Simulation summary

crystal & case & method & remark & C_Q(⁶⁹Ga) [MHz] & atomic spin population (Voronoi partitioning) [electrons] \\
\hline
gallium nitride & F_N-As_N, charge +1, spin 1/2, about C1 symmetry, nucleus: Ga with 4 N at 1.94 to 1.96 Å, 3.15 Å from the atom with the most spin & r²SCAN on HSE06 geometries & this charge is never the stable one & 5.38 & 0.007 \\